Computed values

bare Mo(110) slab, surface Mo atom (bonded to 10 Mo, and to C and Hf of the adsorbate; 0.1 Å above the adsorbate-free surface's top heavy atom) beside intact adsorbed Hf(MeCp)2Me(OMe), coverage 0.65 per nm² / r²SCAN+rVV10 (remark: partly dissociated, with a bond stretched by over 18%; at best metastable, as a reacted form is lower) / shortest bond length Mo-Mo 2.69 Å / longest bond length Mo-Mo 3.26 Å / bond length Mo-C (to the adsorbate) 2.33 Å / bond length Mo-Hf (to the adsorbate) 3.02 Å